r2SCAN+rVV10 run on monoclinic SrZnSb (space group C2/m, No. 12) finished: calculated Eg (direct) = 0.79 eV, calculated band gap including spin-orbit coupling = 0.53 eV
HSE run on monoclinic YFe2Br8 (space group Cm, No. 8) finished: calculated Eg (direct) = 1.70 eV
HSE run on monoclinic Cu3Mg3(AsO4)4 (space group P21/c, No. 14) finished: calculated Eg (direct) = 3.81 eV
HSE run on monoclinic PbMgCo2F8 (space group P2/m, No. 10) finished: calculated Eg (direct) = 4.93 eV, calculated band gap including spin-orbit coupling = 4.91 eV